{"formula": "tetragonal KLa2GaO5", "sg": "I4/mcm", "xc": "DFT-HSE06", "calculated band gap [eV]": 5.19}
{"formula": "monoclinic Na3InSb2", "sg": "P21/c", "xc": "DFT-HSE06", "calculated band gap [eV]": 0.88}
{"formula": "RbMnSe2", "sg": "I-4m2", "xc": "DFT-HSE06", "calculated band gap [eV]": 0.00}
{"formula": "triclinic C5H6Cl2HgI2N2", "sg": "P-1", "xc": "DFT-HSE06", "calculated band gap [eV]": 4.13}
{"formula": "monoclinic Li3BaSb2", "sg": "C2/m", "xc": "DFT-HSE06", "calculated band gap [eV]": 0.44}
{"formula": "triclinic Na2Ba2UO2S4", "sg": "P-1", "xc": "DFT-HSE06", "calculated band gap [eV]": 2.56}
{"formula": "cubic ZnMnCr4Te8", "sg": "F-43m", "xc": "DFT-HSE06", "calculated band gap [eV]": 0.34}
{"formula": "rhombohedral NpTeO6", "sg": "R-3", "xc": "DFT-HSE06", "calculated band gap [eV]": 2.72}
{"formula": "triclinic Rb3AgO3", "sg": "P-1", "xc": "DFT-HSE06", "calculated band gap [eV]": 2.85}
{"formula": "triclinic C24H48N2O2", "sg": "P-1", "xc": "DFT-HSE06", "calculated band gap [eV]": 5.99}
{"formula": "AgAu4Al", "sg": "Cmmm", "xc": "DFT-HSE06", "calculated band gap [eV]": 0.00}
{"formula": "tetragonal Ag2SnCl4", "sg": "I41/amd", "xc": "DFT-HSE06", "calculated band gap [eV]": 2.89}